HSE06 hybrid DFT predicts that a neutral Ag vacancy (site 5 of 6) in BaAg10Zn2 [P-1] (26-atom cell) has a density of states N(E) averaged over approximately E_F ± 0.4 eV of 0.292 states/eV per atom. AM05 gives an arsenic-on-silicon substitution (As_{Si}) in RhSrGeSi2 [I4mm] (1 out of 10) a density of states N(E) averaged over approximately E_F ± 0.4 eV of 0.352 states/eV per atom. HSE06 hybrid DFT predicts that a germanium-on-aluminum substitution (Ge_{Al}) (next to 8 Al and 4 Ta) in Al5NiTaTi [P4/mmm] (1 out of 20) has a density of states N(E) averaged over approximately E_F ± 0.4 eV of 0.370 states/eV per atom, a spin polarization around the Fermi energy of -8.76 %, a net spin magnetisation per cell of 9.851 μB and a maximum site-projected spin moment of 1.142 μB. r2SCAN+SOC gives YMg3Ca2 [P4/mmm] a density of states N(E) averaged over approximately E_F ± 0.4 eV of 0.864 states/eV per atom. N12 predicts that GaAlNi8Y4Ge6 [I-42m] has a density of states N(E) averaged over approximately E_F ± 0.4 eV of 0.607 states/eV per atom. HSE06 hybrid DFT gives Ni [R-3m] (remark: doubtful: the run may have ended in a false, metastable or unconverged electronic or spin state) a density of states N(E) averaged over approximately E_F ± 0.4 eV of 0.370 states/eV per atom, a spin polarization around the Fermi energy of -42.56 % and a maximum site-projected spin moment of 1.076 μB. Experimentally, Ni (fcc, Fm-3m) has an ordered moment of 0.6 μB (for Ni, 0 K, neutron diffraction). HSE06 hybrid DFT predicts that a cobalt-on-copper substitution (Co_{Cu}) (site 1 of 2) in Cu2NiPt [I-4m2] (dopant: Co, 25%) (remark: doubtful: the average over energy may be far from the value at the Fermi level itself, and can even change the other way) has a density of states N(E) averaged over approximately E_F ± 0.4 eV of 0.332 states/eV per atom. HSE06 hybrid DFT gives IrMnHf2 [P4/mmm] a density of states N(E) averaged over approximately E_F ± 0.4 eV of 0.187 states/eV per atom. GGA-PBEsol predicts that Co4FeZr [F-43m] (remark: doubtful: the average over energy may be far from the value at the Fermi level itself, and can even change the other way) has a density of states N(E) averaged over approximately E_F ± 0.4 eV of 1.212 states/eV per atom and a spin polarization around the Fermi energy of -61.64 %. r2SCAN meta-GGA predicts that a neutral In vacancy (site 3 of 5) in In12GaSn3 [P4/mmm] (32-atom cell) has a density of states N(E) averaged over approximately E_F ± 0.4 eV of 0.471 states/eV per atom. OFR2 gives TiHf8 [P6/mmm] a density of states N(E) averaged over approximately E_F ± 0.4 eV of 0.947 states/eV per atom. DFT-LDA gives 1T-palladium diselenide a density of states N(E) averaged over approximately E_F ± 0.4 eV of 0.406 states/eV per atom. optPBE-vdW gives ZnRhLi [Pm] a density of states N(E) averaged over approximately E_F ± 0.4 eV of 0.587 states/eV per atom. OFR2 predicts that Pb substituting for Ta (site 1 of 2) in HfTa2MoC3 [R3m] (1 in 8) has a density of states N(E) averaged over approximately E_F ± 0.4 eV of 0.256 states/eV per atom. GGA-PBEsol predicts that Sc3Hf4Zr4 [P-1] has a density of states N(E) averaged over approximately E_F ± 0.4 eV of 1.372 states/eV per atom. GGA-PBEsol predicts that Si substituting for Ni in L12 Ni3Ge [Pm-3m] (1 in 24) has a density of states N(E) averaged over approximately E_F ± 0.4 eV of 0.568 states/eV per atom.